Calculated properties

HfF4(100) slab, ligand transfer F* + BBr3 → Br* + BFBr2, which hands Br to a top Hf atom (originally bonded to 6 F), periodic surface cell, 1.52 nm² in area by transition-state theory on HSE06-D3(BJ)//r²SCAN+rVV10 (remark: r2SCAN+rVV10 missed its lab check on barriers; a lower path may exist) => log10 of the rate of crossing the barrier in s⁻¹ (from the gas at 1 Torr, per free site, 150 °C) 3.2, log10 of the rate of crossing the barrier in s⁻¹ (from the gas at 1 Torr, per free site, 250 °C) 2.7, log10 of the rate of crossing the barrier in s⁻¹ (from the gas at 1 Torr, per free site, 350 °C) 2.4, log10 of the rate constant of crossing the barrier in s⁻¹ (from the adsorbed state, 150 °C) 9.8, log10 of the rate constant of crossing the barrier in s⁻¹ (from the adsorbed state, 250 °C) 10.5, log10 of the rate constant of crossing the barrier in s⁻¹ (from the adsorbed state, 350 °C) 10.9
shorted PbTiO3 FeCAP (P4mm phase, (001) orientation) with RuO2-terminated SrRuO3(001) on both sides, 17 cation planes thick, ending in PbO, cubic perovskite SrRuO3 strained to fit the film, abrupt single-domain model, with Ba in place of all the outermost cations at its top interface by LDA on r²SCAN+rVV10 geometries (remark: not checked against measurements; carriers spilled into the film in r2SCAN+rVV10, so barriers and fields reflect a pinned band edge, not the interface; sensitive to spin; a band edge is near the Fermi level in r2SCAN+rVV10, so carriers may spill into the film) => difference between the polarities in the two interfaces' mean electron barrier (polarized up minus down) -0.29 eV